Computed values

| Compound | Case | Method | Remark | Difference between the polarities in the two interfaces' mean electron barrier (polarized up minus down) [eV] | Energy difference between the polarities (polarized up minus down) [J/m²] |
|---|---|---|---|---|---|
| Mo/o-Hf0.5Zr0.5O2/Mo stack in short circuit ((001)-oriented Pca2_1 film, (110)-oriented metal) | 8 cation planes thick, ordered alloy, bcc Mo strained to fit the film, abrupt single-domain model, polarization counted from cubic fluorite, with 1 O added for each outermost cation at its top interface | RPBE on r2SCAN+rVV10 geometries | not checked against measurements | -0.08 | -0.23 |
| W/o-Hf0.5Zr0.5O2/W stack in short circuit ((001)-oriented Pca2_1 film, (110)-oriented metal) | 8 cation planes thick, ordered alloy, bcc W strained to fit the film, abrupt single-domain model, polarization counted from cubic fluorite, with 1/2 O removed and 1/2 N added for each outermost cation at its top interface | LDA on r2SCAN+rVV10 geometries | not checked against measurements | -0.36 | 0.04 |
| short-circuited metal-insulator-metal stack (metal: Pt(111), insulator: wurtzite Al0.67Sc0.33N(0001)) | 8 cation planes thick, ordered alloy with zigzag chains of the rarer cation, fcc Pt strained to fit the film, single domain, with 1 N added for each outermost cation at its top interface | PBEsol on r2SCAN+rVV10 geometries | not checked against measurements; an interface reacted | -0.39 | -1.26 |
| Ru/o-Hf0.5Zr0.5O2/Ru stack in short circuit ((111)-oriented Pca2_1 film, (0001)-oriented metal) | 6 cation planes thick, ordered alloy, hcp Ru strained to fit the film, abrupt single-domain model, polarization counted from cubic fluorite, with 1/2 O removed and 1/2 N added for each outermost cation at its top interface | PBEsol on r2SCAN+rVV10 geometries | not checked against measurements | -0.14 | -0.26 |